Ni$_{2}$ZrSi$_{2}$ (No. 139), $\mathrm{Au_{Ni}}$ center, 1 of 10 replaced / HSEsol / density of states within about 0.4 eV of the Fermi level 0.358 states/eV per atom
SnAu$_{4}$Ca$_{3}$ (No. 166), $\mathrm{Ga_{Sn}}$ center, 1 of 4 replaced / MS0 / density of states within about 0.4 eV of the Fermi level 0.377 states/eV per atom
Zn$_{8}$Mg$_{12}$SrBa (No. 187) / r2SCAN+SOC (remark: doubtful) / density of states within about 0.4 eV of the Fermi level 0.353 states/eV per atom
HfZrCN (P4mm), neutral N vacancy (next to 2 Hf and 4 Zr), 48-atom cell / HSEsol / density of states within about 0.4 eV of the Fermi level 0.185 states/eV per atom
L12 Fe$_{3}$Ge, $\mathrm{Ag_{Ge}}$ center, x_Ag = 25% / LDA / density of states within about 0.4 eV of the Fermi level 0.670 states/eV per atom / spin polarisation near the Fermi level -43.38 % / net spin moment of the cell 27.56 μB / largest spin moment on one atom 2.343 μB
Sn$_{2}$AgAu$_{7}$Sb$_{2}$ (No. 12) / BEEF-vdW / density of states within about 0.4 eV of the Fermi level 0.394 states/eV per atom
Rh$_{6}$IrSc (No. 225) / rMS-RPBEl / density of states within about 0.4 eV of the Fermi level 0.860 states/eV per atom
Sn$_{5}$Si$_{2}$Ge$_{7}$ (No. 160), $\mathrm{H_{i}}^{0}$ center, calculated in a cell of 42 atoms / PBEsol / density of states within about 0.4 eV of the Fermi level 0.167 states/eV per atom